DFT results

## NiSbAs in Pmn21, orthorhombic
DFT-r2SCAN results
net magnetization: 0.00 μB per atom

## ZrBeZn in P63mc
DFT-r2SCAN results
net magnetization: 0.00 μB per atom

## Zr2N2Se in P63/mmc
r2SCAN+rVV10 results
net magnetization: 0.00 μB per atom

## Ti3O in P-31c, trigonal
r2SCAN+rVV10 results
net magnetization: 0.00 μB per atom

## NaTlSe2 in R-3m
DFT-r2SCAN results
net magnetization: 0.00 μB per atom

## CaAlSi in I41md, tetragonal
r2SCAN+rVV10 results
net magnetization: 0.00 μB per atom

## LiMn2P2 in P-4m2, tetragonal
DFT-r2SCAN results
net magnetization: 0.00 μB per atom

## LiMgBe3Al in R3m
DFT-r2SCAN results
net magnetization: 0.00 μB per atom